Within r2SCAN+rVV10, PaB4H16 (No. 121) (species: H2, start: crystal) (remark: the crystal is unstable) is found to have an energy to give off H2 of 0.07 eV per molecule.
NdMnNi3B (P6/mmm) was studied in DFT (r2SCAN) (remark: 4f levels left out), where its calculated band gap equals 0.0 eV.
InTl2Br3 (No. 38) was studied in DFT (r2SCAN), where its electronic permittivity by r2SCAN equals 5.94.
CoEu2Si2O7 (No. 113) was studied in r2SCANh, where its net moment equals 0.9 μB per atom.
Within r2SCAN+rVV10, Li2RhCdIn (R3m) is found to have an energy of formation of -0.3 eV per atom.
KNi3P (I4mm) was studied in r2SCAN+rVV10, where its density equals 5.56 g/cm³, its cohesive energy equals 3.83 eV/atom and its states at Fermi level equals 0.564 per eV per atom.
TaTcTe4 (Pc) was studied in r2SCAN+rVV10, where its energy above competing phases equals -16 meV/atom.
MgCdFe4O8 (F-43m) was studied in r2SCAN+U, where its net moment equals 0.0 μB per atom.
HfSeS (No. 160) was studied in DFT (r2SCAN), where its density equals 6.27 g/cm³ and its energy above competing phases equals 5 meV/atom.
Within DFT (r2SCAN), V4IrPtB4 (Pmmm) is found to have a net moment of 0.0 μB per atom.
Be3FeMn2 (No. 166) was studied in DFT-PBE, where its energy of formation equals -0.1 eV per atom.
CsPdCrF6 (I-4m2) was studied in DFT-PBE, where its volume equals 21 Å³ per atom.